First-principles data

1. a-InGaZnO4 (cooling rate 270 K/ps), O atom (neighbours Ga at 1.79 Å (which has 4 O), Ga at 1.88 Å (5 O), Zn at 2.01 Å (5 O)), defect-free melt-quenched model 4, after rearrangement to a lower-energy configuration, 1 eV broadening, energies calibrated against the measured peak of ZnO: LAK with a full core hole on r2SCAN geometries (remark: such values missed their lab check; a learned potential made the glass) O K-edge absorption threshold (taken at a cross-section of 0.25 Mb) 532.25 eV, O K-edge XAS intensity-weighted average energy (IWAE, 528–548 eV) 538.59 eV, energy of the 1st of 2 peaks in the oxygen K-edge X-ray absorption spectrum 535.5 eV, energy of the 2nd of 2 peaks in the O K-edge XANES 539.6 eV
2. charge-compensated Er-doped tetragonal HfO2 (P42/nmc) with Er on 6.25% of cation sites and vacancies on 1.56% of O sites, epitaxially strained to the (111) plane of the polar phase at -2% biaxial strain, in its own lowest-energy orientation, single Hf30Er2O63 SQS: HSE06 on r2SCAN+rVV10 geometries (remark: not checked against measurements; the tetragonal cell is distorted, and is tetragonal only on average; 4f levels left out) computed VBM–CBM gap (counting any defect levels) 6.0 eV
3. reaction Al(CH3)* → Al* + CH3* on Al-terminated θ-CuAl2(001): harmonic transition-state theory on rev-vdW-DF2 (remark: this method missed its lab check on barriers) log₁₀ of the forward rate constant kf (s⁻¹) at 200 °C 8.5, log₁₀ of the forward rate constant kf (s⁻¹) at 300 °C 9.1, log₁₀ of the forward rate constant kf (s⁻¹) at 400 °C 9.4, log₁₀(k_−1/s⁻¹), reverse step, per site with θ = 1 for each reacting adsorbate, T = 300 °C 7.9
4. clean Si(001)-2×1, band of the scissor of GeH2 bonded to Ge (mixed with the scissor of GeH2 bonded to Ge and Si; one mode per cell) at the reacting site after the step Ge2H6(g) → Ge2H5* + H* (at neighbouring atoms of two dimers in one row (bare Si and bare Si)), 2.4 nm² cell: r2SCAN+rVV10 (remark: the product may have lower forms) harmonic frequency ω 828 cm-1, harmonic wavenumber after deuteration (H → D) 591 cm-1